DFT results

According to ωB97M(2)//PBE0-D3(BJ), the gas-phase reaction WCl(OH)5 → WCl(OH)4 + OH (remark: not checked against measurements) has a BDE_298 of 313.7 kJ mol⁻¹. At the transition-state theory on rev-vdW-DF2//r²SCAN+rVV10 level, HfCl4 adsorbed on a full inhibitor layer of 1,2,4-triazole (bound by triazole → C2H2N3* + ½ H2; 5.4 per nm²), less one molecule per cell, on bare (111) face of copper (1.48 nm² supercell, gas pressure 10 Pa) (remark: not checked against measurements; the inhibitors move aside, over an unknown barrier; with estimated vibrations) shows a lg θ_eq for molecular adsorption at 250 °C, with no reactions considered of -0.1. At the harmonic transition-state theory on optB88-vdW//rev-vdW-DF2 level, the reaction SiOCH(CH2N(CH3)2)(CH3)* → dmap* + Si* on Ni/Si-terminated NiSi(010) (axes b < a < c) (dmap: 1-dimethylamino-2-propoxide) (remark: the same calculation in rev-vdW-DF2 missed its lab check on barriers) shows a log₁₀ of the forward rate constant k_f (s⁻¹) at 200 °C of 4.1, a log₁₀ of the forward rate constant k_f (s⁻¹) at 300 °C of 5.6, a log₁₀ of the forward rate constant k_f (s⁻¹) at 400 °C of 6.6 and a log10 of the backward rate constant in site⁻¹ s⁻¹ at 300 °C and unit coverages of 3.5. According to r²SCAN+rVV10, rock salt-type Zn0.67Mg0.33O:Be (8.33% of cations) (0 GPa, Zn28Mg16Be4O48 quasirandom supercell, single configuration) has a volume per cation of 18.80 Å³. According to transition-state theory with Eckart tunneling on PW6B95-D3(BJ)//ωB97X-D3(BJ), the gas-phase reaction Hf(MeCp)2(CH3)2 + Si(NH2)4 → Hf(NHSi(NH2)3)(MeCp)(CH3)2 + MeCpH (second reactant: a molecular model of an amino group; surface modeled: silicon nitride; MeCpH: 1-methylcyclopentadiene) (remark: not checked against measurements; another of the model's groups binds in the highest saddle, which may lie too low) has a base-10 logarithm of the limiting high-pressure rate constant k_∞ in cm³ molecule⁻¹ s⁻¹ at 100 °C of -28.4, a base-10 logarithm of the limiting high-pressure rate constant k_∞ in cm³ molecule⁻¹ s⁻¹ at 200 °C of -25.9, a base-10 logarithm of the limiting high-pressure rate constant k_∞ in cm³ molecule⁻¹ s⁻¹ at 300 °C of -24.3 and a base-10 logarithm of the limiting high-pressure rate constant k_∞ in cm³ molecule⁻¹ s⁻¹ at 400 °C of -23.1. According to r2SCAN, an O atom (bonded to 1 Ga and 3 Zn; 3.26 Å from the defect) at an O vacancy holding one H (charge -1; as H on metal; the missing O was bonded to 3 In and 1 Zn; nearest metals In at 2.1 Å, Zn at 2.3 Å, In at 2.5 Å, In at 2.8 Å and Ga at 3.0 Å) in InGaZnO4 in the amorphous phase (remark: not checked against measurements; a learned potential made the glass; it may ionize in a larger cell; metals trap two of the electrons, and in HSE06 such forms are almost never as stable as charge +1; includes a lasting rearrangement of the glass; without the cell's charged background, about 0.2 eV higher per unit of positive charge; with the core hole its sign may differ) has an initial-state O 1s core-level binding energy shift relative to the O average in the defect-free film of 0.33 eV and an initial-state chemical shift of the O 1s XPS binding energy from the same atom's defect-free value of 0.07 eV. At the optB88-vdW//r²SCAN+rVV10 level, the reaction Ru(tmm)(CO)3 → Ru(tmm)(CO)2* + CO* (Ru(tmm)(CO)3 = tricarbonyl(trimethylenemethane)ruthenium) at a full inhibitor layer of trimethoxy(propyl)silane (bound by Si(nPr)(OMe)3 → SiC5H13O2* + CH3O*; 1.7 per nm²) on bare TiN(100) slab (surface cell area 1.78 nm²) (remark: not checked against measurements) shows a reaction energy to the adsorbed products, relative to the separated reactants of 0.05 eV. At the r2SCAN level, Si substituting for Ti at the metastable form of the coincidence interface of C54 TiSi2(001) with N-terminated TiN(111) (substituting for Ti 2.7 Å from the interface plane, one antisite atom per 1.38 nm², matched at 7:19 surface cells, rotated by 4.2°, TiN strained by -3.1% and -3.6%, with a the shortest axis and c the longest) (remark: not checked against measurements; an idealized interface, with no sites tried inside the TiN; the clean interface may be only metastable) shows an E_seg vs. substitutional solute in bulk TiSi2 (E_seg < 0: segregation favored) of -1.87 eV.